Compound; Space group; Functional; Result; experiment
Co4PtSi10; No. 12; GFN1-xTB (tight binding); volume 14.4 Å³/atom; -
TiGaO3; No. 161; DFT-LDA; volume 9.9 Å³/atom; -
Mg3ZnS4; C2/m; r²SCAN; "shortest distance from Zn to its first shell of neighbours 2.552 Å; longest distance from Zn to its first shell of neighbours 2.570 Å"; -
Cu3Sn; No. 194; GGA-PBEsol; energy of formation -0.03 eV/atom; Cu3Sn (phase not stated): formation enthalpy = -8 kcal/mol, or -0.0867 eV/atom